SevenNet-0 (machine-learned potential) predicts that the (11-20) face of hexagonal TiS (P-6m2) (8.2 Å film) has a surface energy of 1.04 J/m2.
DFT-PBE gives the (010) face of orthorhombic ordered Zr0.5Ti0.5O2 (P21212) (7.7 Å film) a surface energy of 1.12 J/m2.
PET-OMAD-S (machine-learned potential) gives the (11-20) face of trigonal ordered CdS0.5Te0.5 (P3m1) (6.5 Å film) a surface energy of 0.25 J/m2.
SevenNet-l3i5 (machine-learned potential) predicts that the (11-20) surface of TiSiC2 (P3m1) (6.5 Å film) has a surface energy of 1.68 J/m2.
PET-MAD-S 1.6 (machine-learned potential) gives the (10-11) face of trigonal TiO2 (P3221) (7.8 Å film) a surface energy of 0.33 J/m2. In experiments on TiO2 (rutile, P42/mnm), the mean surface energy is 2.2 J/m² (surface enthalpy).
PET-MAD-S 1.6 (machine-learned potential) gives the (010) surface of W2MoGeSi5 (Fmm2) (6.8 Å film) a surface energy of 2.36 J/m2.
DFT-PBEsol predicts that the (110) face of orthorhombic ordered Hf0.5Ti0.5GeSi (F222) (6.5 Å film) has a surface energy of 1.81 J/m2.
DFT-PBE gives the (100) face of orthorhombic ordered HgS0.4Se0.4Te0.2 (Imm2) (8.7 Å film) (remark: doubtful: it includes the strain energy of another functional's geometry) a surface energy of 0.10 J/m2.
SCAN predicts that the (11-20) face of rhombohedral PbSnSTe (R3m) (8.6 Å film) (remark: doubtful: it includes the strain energy of another functional's geometry) has a surface energy of 0.21 J/m2.
DFT (LDA) gives the (110) surface of Fe2CoNiB2 (Fmm2) (7.0 Å film) a surface energy of 3.17 J/m2.
DFT-PBEsol predicts that the (100) face of tetragonal ordered Zr0.5Hf0.5Se2 (I-4m2) (5.3 Å film) has a surface energy of 0.28 J/m2.
PET-OMat-S (machine-learned potential) gives the (11-20) face of WC-type TaN (5.8 Å film) a surface energy of 2.56 J/m2.
DFT-PBE predicts that the (10-11) face of akimotoite (MgSiO3) (R-3) (7.9 Å film) has a surface energy of 1.58 J/m2.
SevenNet-l3i5 (machine-learned potential) predicts that the (010) face of sinoite (Si2N2O) (11.1 Å film) has a surface energy of 2.08 J/m2.
PET-OMAD-S (machine-learned potential) gives the (10-10) face of hexagonal ZrN (P63/mmc) (11.0 Å film) a surface energy of 2.14 J/m2.
PET-OMat-S (machine-learned potential) predicts that the (10-10) face of trigonal CoCuSn2 (P-3m1) (3.4 Å film) has a surface energy of 0.96 J/m2.